Computed values

Ti4Nb2In3N3 (C2/c) by r²SCAN → plasma frequency 2.97 eV, rms Fermi velocity 3.18 ×10⁵ m/s, resistivity times mean free path 19.1 ×10⁻¹⁶ Ω m², lowest plasma frequency 2.16 eV, highest plasma frequency 3.31 eV, resistivity times mean free path along best axis 15.7 ×10⁻¹⁶ Ω m²